formula  space group  system  functional  remark  result
rhombohedral Li2VNbO6  R3, No. 146  -  WC  -  hole mass (harmonic mean over directions) 2.486 m_e
orthorhombic tritantalum pentanitride (Ta3N5)  Imm2, No. 44  -  DFT-r2SCAN  -  hole mass (harmonic mean over directions) 0.604 m_e
orthorhombic dipotassium chromate (K2CrO4)  Cmcm, No. 63  -  DFT-PBE  doubtful  hole mass (harmonic mean over directions) 6.937 m_e
orthorhombic ordered SrHf0.5Ti0.5O3  Amm2, No. 38  (001) in-plane biaxial strain of +3%, no out-of-plane cell relaxation  BLYP+U  doubtful  hole mass (harmonic mean over directions) 1.645 m_e
rhombohedral ordered In0.5Ga0.5S0.5Se0.5  R3m, No. 160  +3% [11-20] uniaxial strain  r²SCAN+D3(BJ)  -  hole mass (harmonic mean over directions) 0.296 m_e; energy relative to the unstrained cell 5.312 meV/atom; uniaxial stress, positive in tension 2.218 GPa
orthorhombic SrZnOTe  Cmcm, No. 63  -  DFT-r2SCAN  -  hole mass (harmonic mean over directions) 0.382 m_e
tetragonal iron trigallide (FeGa3)  P4_2/mnm, No. 136  biaxially strained by -1.2% in the (001) plane  DFT-r2SCAN  doubtful  hole mass (harmonic mean over directions) 2.073 m_e
HfSnS3O  Cm  +1.2% uniaxial strain along [010]  DFT-PBE  -  hole mass (harmonic mean over directions) 1.053 m_e; energy relative to the unstrained cell 1.077 meV/atom; uniaxial stress, positive in tension 1.393 GPa